Computed values

antiparallel-stacked CdBr2 bilayer in the AbC AcB configuration, site order: bottom to top, uppercase = anion; rev-vdW-DF2 (remark: not checked against measurements); electrostatic potential of the top vacuum region relative to the bottom one: 3.1 mV; ω_shear (rigid layers): 12.9 1/cm; rigid-layer LBM frequency: 25.3 1/cm; change in average atomic-site electrostatic potential from the bottom layer to the top layer: 3.3 mV
ZrSSe/ZrS2 heterobilayer (ZrSSe on top, ordered Se-Zr-S from the bottom) at the midpoint between the AbC AcB and AbC BaC stackings, stacking sequence read from the bottom up, capital letters denote anions, lattice-matched by strain; rev-vdW-DF2 (remark: not checked against measurements); electrostatic potential of the top vacuum region relative to the bottom one: 34.0 mV
antiparallel bilayer of CdI2-type ZnBr2 on ZrS2 in AbC CbA stacking, stacking sequence read from the bottom up, capital letters denote anions, lattice-matched by strain; optB86b-vdW (remark: not checked against measurements); electrostatic potential of the top vacuum region relative to the bottom one: 121.7 mV
antiparallel bilayer of GaSe-type AlS on PtS2 midway between AbC AccA and AbC BaaB stacking, stacking sequence read from the bottom up, capital letters denote anions, lattice-matched by strain; HSE06-D3(BJ) on r²SCAN+rVV10 geometries (remark: not checked against measurements); electrostatic potential of the top vacuum region relative to the bottom one: 101.9 mV
vertically stacked bilayer of ZrSSe over ZrSe2 (ZrSSe ordered S-Zr-Se from below) in AbC CbA stacking, stacking sequence read from the bottom up, capital letters denote anions, lattice-matched by strain; optB86b-vdW (remark: not checked against measurements); electrostatic potential of the top vacuum region relative to the bottom one: -80.0 mV
a 5-layer stack of InSe in AbbA CaaC BccB CaaC AbbA stacking, sites lettered from the bottom, anions in capitals; HSE06-D3(BJ) on r²SCAN+rVV10 geometries (remark: not checked against measurements); electrostatic potential of the top vacuum region relative to the bottom one: 0.0 mV; 2D sheet polarization normal to the plane (positive toward the top): 0.000 pC/m
bilayer of GaSe-type GaInTe2 (Te-Ga-In-Te from the bottom) midway between AbbA BccB and AbbA CaaC stacking, site order: bottom to top, uppercase = anion; HSE06-D3(BJ) on r²SCAN+rVV10 geometries (remark: not checked against measurements); electrostatic potential of the top vacuum region relative to the bottom one: -222.9 mV
bilayer of GaSe-type Ga2SeTe (Se-Ga-Ga-Te from the bottom) on SnSe2 in AbC CbbC stacking, stacking sequence read from the bottom up, capital letters denote anions, lattice-matched by strain; rev-vdW-DF2 (remark: not checked against measurements; rough, as the gap is nearly or fully closed); electrostatic potential of the top vacuum region relative to the bottom one: 512.1 mV